Formula & Symmetry & Theory & Debye temperature Θ_D from the average sound velocity [K] \\
\hline
hexagonal potassium sodium phosphide K2NaP & P63/mmc & GGA-PBEsol & 271.5 \\